DFT results

With r²SCAN+rVV10//rev-vdW-DF2, we obtain for HCOOH* → HCOO* + H* on Ru(0001) with 1.3 hfac ligands per nm² preadsorbed (1.59 nm² cell, hfac: hexafluoroacetylacetonate) (remark: the same calculation in rev-vdW-DF2 missed its lab check on clean surfaces' barriers; an adsorbed state may be short-lived) an activation energy from the adsorbed reactant of 0.56 eV.